## TiNbMnRu in F-43m, (110) surface, 6.5 Å film
r2SCAN+rVV10 results
remark: doubtful
density of electronic states g(E) within roughly 0.2 eV on either side of the Fermi level: 0.780 states/eV per atom
spin polarization around the Fermi energy: -26.82 %
maximum local spin moment: 3.588 μ_B

## CaPdAgSi2 in I-4m2
HSE results
density of electronic states g(E) within roughly 0.2 eV on either side of the Fermi level: 0.358 states/eV per atom

## Ru2CuAl3 in P4/mmm
GGA-PBEsol results
density of electronic states g(E) within roughly 0.2 eV on either side of the Fermi level: 0.371 states/eV per atom
Voigt–Reuss–Hill shear modulus: 102.9 GPa
E_VRH: 259.7 GPa
C11: 294.8 GPa
C12: 133.7 GPa
C13: 114.7 GPa

## Ti3MoC4(100) surface in I4/mmm, 10.7 Å thick film
GGA-PBEsol results
density of electronic states g(E) within roughly 0.2 eV on either side of the Fermi level: 0.313 states/eV per atom

## TiCoNiGa(110) surface in F-43m, 8.2 Å thick film
AM05 results
density of electronic states g(E) within roughly 0.2 eV on either side of the Fermi level: 0.801 states/eV per atom
maximum local spin moment: 0.002 μ_B

## Rb2NaHgF6 in I4/m, (100) surface, 12.3 Å film
r2SCAN+SOC results
density of electronic states g(E) within roughly 0.2 eV on either side of the Fermi level: 0.798 states/eV per atom

## CrFe3Sb4(10-10) surface in P-3m1, 6.8 Å thick film
HSEsol results
density of electronic states g(E) within roughly 0.2 eV on either side of the Fermi level: 0.337 states/eV per atom
spin polarization around the Fermi energy: 6.10 %
maximum local spin moment: 3.641 μ_B

## Zr2MoB6(10-10) surface in P6/mmm, 4.6 Å thick film
SG4 results
density of electronic states g(E) within roughly 0.2 eV on either side of the Fermi level: 0.489 states/eV per atom

## TaAsTe in Immm
BLYP results
density of electronic states g(E) within roughly 0.2 eV on either side of the Fermi level: 0.525 states/eV per atom

## BaPtPdAl2(110) surface in Cmme, 4.5 Å thick film
r²SCAN results
remark: doubtful
density of electronic states g(E) within roughly 0.2 eV on either side of the Fermi level: 0.490 states/eV per atom

## MgInSnBi in P4mm
MGGAC results
density of electronic states g(E) within roughly 0.2 eV on either side of the Fermi level: 0.447 states/eV per atom

## CaMnSb2 in P4/nmm
PBEsol+SOC results
remark: not the ground state
density of electronic states g(E) within roughly 0.2 eV on either side of the Fermi level: 0.646 states/eV per atom
maximum local spin moment: 3.089 μ_B
max. abs. orbital moment on a single atom: 0.034 μ_B

## MgNi5, (010) film, about 11 Å thick
mBEEF results
density of electronic states g(E) within roughly 0.2 eV on either side of the Fermi level: 0.727 states/eV per atom
spin polarization around the Fermi energy: -61.68 %
maximum local spin moment: 0.892 μ_B

## BaMn3As3 in P63/m, (0001) surface, 8.2 Å film
GGA-PBEsol results
density of electronic states g(E) within roughly 0.2 eV on either side of the Fermi level: 0.687 states/eV per atom
spin polarization around the Fermi energy: 48.95 %
maximum local spin moment: 0.668 μ_B

## Pd2AuAg2In2(110) surface in C2/m, 11.3 Å thick film
GGA-PBEsol results
density of electronic states g(E) within roughly 0.2 eV on either side of the Fermi level: 0.369 states/eV per atom

## IrCo2Ga in F-43m
HSE results
density of electronic states g(E) within roughly 0.2 eV on either side of the Fermi level: 0.360 states/eV per atom
spin polarization around the Fermi energy: -36.35 %
maximum local spin moment: 2.085 μ_B